DFT results

r²SCAN predicts that BaRhSi (space group P213) has an a-axis length of 6.641 Å, a D_calc of 6.085 g/cm³, a mean nearest-neighbour (NN) spacing of 2.574 Å, a shortest Si nearest-neighbour distance of 2.375 Å and a longest Si bond length in the first coordination shell of 2.375 Å.
r²SCAN predicts that triclinic Al2Tl4MgCa2 (space group P-1) (ordered, space group P-1, 67% unlike pairs) (remark: doubtful: it includes the strain energy of another functional's geometry) has an energy per atom referenced to the C2/m atomic arrangement of 19.58 meV per atom.
GFN1-xTB (tight binding) gives WTiSe4 (space group Cmmm) a density of electronic states g(E) within roughly 0.2 eV on either side of the Fermi level of 1.438 states/eV per atom.
TM gives monoclinic Al12WNb2 (space group Cm) a density of electronic states g(E) within roughly 0.4 eV on either side of the Fermi level of 0.435 states/eV per atom.
HSE gives tetragonal VAs (space group I41md) a volume of 14.5 Å³/atom.
r²SCAN predicts that monoclinic WVGe4 (space group C2/m) (-0.8% biaxial strain parallel to (100)) has an a-axis length of 8.834 Å, a cell parameter along the b axis of 3.269 Å, a lattice constant c of 6.522 Å, a D_calc of 9.967 g/cm³, a mean nearest-neighbour (NN) spacing of 2.648 Å and a shortest V nearest-neighbour distance of 2.639 Å.
r²SCAN gives trigonal Zn7HgS6Se2 (space group P3m1) a calculated band-gap energy of 1.42 eV.
HSE gives Al5P2Bi3 (space group Imm2) a calculated minimum direct band gap of 0.523 eV.
SevenNet-0 (machine-learned potential) gives Nb8Cd (space group I4/mmm) a volume of 18.8 Å³/atom.
LDA gives NiGe (space group C2/m) (+1.5% biaxial strain in the (001) plane, other dimensions held) a density of electronic states g(E) within roughly 0.2 eV on either side of the Fermi level of 0.434 states/eV per atom.
HSE predicts that orthorhombic Ga3Cu2NiZrSc2 (space group Amm2) has a calculated band-gap energy of 0.00 eV.
optB86b-vdW gives orthorhombic ZrScNO2 (space group I212121) (at a pressure of 8 GPa) a calculated minimum direct band gap of 2.572 eV.
r²SCAN gives orthorhombic In3Zr2Sc (space group Cmmm) (-3.6% biaxial strain parallel to (010)) a longest Sc bond length in the first coordination shell of 3.166 Å and a relative change in the (010) interplanar spacing of 3.401 %.
PET-OMAD-S (machine-learned potential) predicts that cubic CdMgGe (space group F-43m) (+2.25% axial strain along [111] at fixed cross-section) has a strain-induced change in total energy of 2.850 meV per atom and a uniaxial tensile stress (negative in compression) of 1.875 GPa.
r²SCAN predicts that orthorhombic Al2PtCo3Ir2 (space group Pmmm) (-1% biaxial strain parallel to (001)) has a magnetic moment per atom of 0.82 μB per atom.
LDA gives trigonal V2SnHf2Te10 (space group P-3m1) a magnetic moment per atom of 0.16 μB per atom.